[Boltzmann transport at a constant relaxation time (r2SCAN's bands fitted to HSE06's, with spin-orbit coupling)] AgCdAuGeTe₄ [No. 82], temperature: 300, bands: hse06, doping: 20: CRTA Seebeck coefficient α at a p-type carrier density of 10²⁰ cm⁻³ and 300 K = 80 μV/K, hole conductivity effective mass m*c (p = 10²⁰ cm⁻³, T = 300 K) = 0.49 m₀, Fermi surface complexity factor at room temperature for a hole concentration of 10²⁰ cm⁻³ = 1.4, maximum p-type power factor at room temperature (τ = 10 fs) = 3.5 μW/(cm K²), doping-optimized p-type power factor along the most favorable axis at room temperature for a 10 fs scattering time = 3.8 μW/(cm K²), p-type power factor anisotropy at room temperature (best-axis peak over worst-axis value at the same doping) = 1.2
[Boltzmann transport at a constant relaxation time (r2SCAN's bands fitted to HSE06's, with spin-orbit coupling)] silver indium telluride [No. 160], temperature: 300, bands: hse06, doping: 20: CRTA Seebeck coefficient α at a p-type carrier density of 10²⁰ cm⁻³ and 300 K = 78 μV/K, hole conductivity effective mass m*c (p = 10²⁰ cm⁻³, T = 300 K) = 0.40 m₀, Fermi surface complexity factor at room temperature for a hole concentration of 10²⁰ cm⁻³ = 2.1